Q: What does transition-state theory on r2SCAN+rVV10 give for an isolated Pt adatom at the B-type step (triangular microfacet) on Al(111) (remark: this method missed its lab check on barriers; the adatom is metastable, as it's lower once it enters or rearranges the surface; the prefactor is assumed, and may be tenfold off)?
A: The rate per path of hopping on the terrace (25 °C) is 2.4e+10 s⁻¹ and the rate per path of hopping on the terrace (100 °C) is 5.9e+10 s⁻¹.

Task: estimate the transition-state theory on r2SCAN+rVV10 with PBEsol's prefactor result for a single Mg adatom at a close-packed step of Nb(110) (remark: this method missed its lab check on barriers; the program warned about an electronic state; the slab's magnetism may be an artefact; only a scale, as the barrier is under 3 kT).
Answer: rate per path of hopping on the terrace (100 °C) 1.2e+11 s⁻¹, rate per path of hopping on the terrace (250 °C) 2.6e+11 s⁻¹ and rate per path of hopping on the terrace (400 °C) 3.9e+11 s⁻¹

Task: estimate the transition-state theory on r2SCAN+rVV10 with PBEsol's prefactor result for one Pd adatom at the A step of Rh(111), the step with a square microfacet (remark: this method missed its lab check on barriers; the slab's magnetism may be an artefact; only a scale, as the barrier is under 3 kT).
Answer: rate per path of hopping on the terrace (400 °C) 1.5e+11 s⁻¹

Q: What does transition-state theory on r2SCAN+rVV10 give for an isolated Ta adatom at the B-type step (triangular microfacet) on Mg(0001) (remark: this method missed its lab check on barriers; only a scale, as the barrier is under 3 kT)?
A: The rate per path of hopping on the terrace (25 °C) is 1.3e+11 s⁻¹, the rate per path of hopping on the terrace (100 °C) is 2e+11 s⁻¹, the rate per path of hopping on the terrace (250 °C) is 3.5e+11 s⁻¹ and the rate per path of hopping on the terrace (400 °C) is 4.7e+11 s⁻¹.

Task: estimate the transition-state theory on r2SCAN+rVV10 result for an isolated Ta adatom at a close-packed step edge of Ir(100) (remark: this method missed its lab check on barriers).
Answer: rate per path of hopping on the terrace (25 °C) 8e-15 s⁻¹, rate per path of hopping on the terrace (100 °C) 1.7e-09 s⁻¹, rate per path of hopping on the terrace (250 °C) 0.0019 s⁻¹ and rate per path of hopping on the terrace (400 °C) 4.4 s⁻¹

Q: What does transition-state theory on PBEsol with r2SCAN+rVV10's prefactor give for an isolated Sb adatom at the B-type step (triangular microfacet) on Au(111) (remark: the same calculation in r2SCAN+rVV10 missed its lab check on barriers; only a scale, as the barrier is under 3 kT)?
A: The rate per path of hopping on the terrace (400 °C) is 2.3e+11 s⁻¹.

Q: What does transition-state theory on RPBE with PBEsol's prefactor give for a single Hf adatom at an A step (with a square microfacet) of Ru(0001) (remark: the same calculation in r2SCAN+rVV10 missed its lab check on barriers)?
A: The rate per path of hopping on the terrace (25 °C) is 1.1e+07 s⁻¹, the rate per path of hopping on the terrace (100 °C) is 1.2e+08 s⁻¹, the rate per path of hopping on the terrace (250 °C) is 1.9e+09 s⁻¹ and the rate per path of hopping on the terrace (400 °C) is 8.8e+09 s⁻¹.

Q: What does transition-state theory on PBEsol with r2SCAN+rVV10's prefactor give for an isolated Fe adatom at a close-packed step edge of Pt(100) (remark: the same calculation in r2SCAN+rVV10 missed its lab check on barriers)?
A: The rate per path of hopping on the terrace (25 °C) is 9.9e-09 s⁻¹, the rate per path of hopping on the terrace (100 °C) is 0.00014 s⁻¹, the rate per path of hopping on the terrace (250 °C) is 8.0 s⁻¹ and the rate per path of hopping on the terrace (400 °C) is 3400 s⁻¹.

Q: What does transition-state theory on PBEsol with r2SCAN+rVV10's prefactor give for an isolated Zn adatom at a close-packed step edge of Mo(110) (remark: the same calculation in r2SCAN+rVV10 missed its lab check on barriers)?
A: The rate per path of hopping on the terrace (25 °C) is 1e+08 s⁻¹, the rate per path of hopping on the terrace (100 °C) is 7.4e+08 s⁻¹, the rate per path of hopping on the terrace (250 °C) is 6.9e+09 s⁻¹ and the rate per path of hopping on the terrace (400 °C) is 2.4e+10 s⁻¹.

Task: estimate the transition-state theory on PBEsol result for one Ti adatom at the A step of Hf(0001), the step with a square microfacet (remark: the same calculation in r2SCAN+rVV10 missed its lab check on barriers; only a scale, as the barrier is under 3 kT).
Answer: rate per path of hopping on the terrace (25 °C) 9e+10 s⁻¹, rate per path of hopping on the terrace (100 °C) 1.7e+11 s⁻¹, rate per path of hopping on the terrace (250 °C) 3.3e+11 s⁻¹ and rate per path of hopping on the terrace (400 °C) 4.8e+11 s⁻¹

Q: What does transition-state theory on r2SCAN+rVV10 with RPBE's prefactor give for an isolated Pt adatom at a close-packed step edge of Ni(100) (remark: this method missed its lab check on barriers)?
A: The rate per path of hopping on the terrace (25 °C) is 5.5e-06 s⁻¹, the rate per path of hopping on the terrace (100 °C) is 0.019 s⁻¹, the rate per path of hopping on the terrace (250 °C) is 210 s⁻¹ and the rate per path of hopping on the terrace (400 °C) is 36000 s⁻¹.

Q: What does transition-state theory on PBEsol give for a single Au adatom at an A step (with a square microfacet) of Pd(111) (remark: the same calculation in r2SCAN+rVV10 missed its lab check on barriers; only a scale, as the barrier is under 3 kT)?
A: The rate per path of hopping on the terrace (250 °C) is 7.6e+10 s⁻¹ and the rate per path of hopping on the terrace (400 °C) is 1.4e+11 s⁻¹.

Q: What does transition-state theory on RPBE with r2SCAN+rVV10's prefactor give for a single Cu adatom at a B step (with a triangular microfacet) of Re(0001) (remark: the same calculation in r2SCAN+rVV10 missed its lab check on barriers)?
A: The rate per path of hopping on the terrace (25 °C) is 1.1e+10 s⁻¹, the rate per path of hopping on the terrace (100 °C) is 3.1e+10 s⁻¹ and the rate per path of hopping on the terrace (250 °C) is 1.1e+11 s⁻¹.